a-SiO2 surface terminated by 4.1 Si-CH3 nm⁻², RuO4 adsorbed, in-plane cell area 1.45 nm² | r²SCAN+rVV10 (remark: a lower, reacted state exists; one patch of a glass that a learned potential made; the slab may have a lower form) | change in the cell's dipole moment on adsorption (positive if its positive end points outward): -0.06 e Å | zero-point correction to the adsorption energy: 0.02 eV | harmonic entropy of adsorption (250 °C, 1 bar): -138 J/(mol K)